Formula & Space group & Case & Method & no. of unpaired electrons for defect charge +2 & no. of unpaired electrons for defect charge +1 & no. of unpaired electrons for defect charge 0 & no. of unpaired electrons for defect charge -1 & no. of unpaired electrons for defect charge -2 & on-site magnetic moment of Bi in the +1 charge state, integrated over the PAW sphere [μB] \\
\hline
ScAl₇N₈ & Cm & Bi atom occupying an Al lattice site, an ordered alloy, on the 2a site with 4 N neighbours at a mean 1.91 Å & r²SCAN & 0.0 & 1 & 0.0 & 1 & 0.0 & 0.05 \\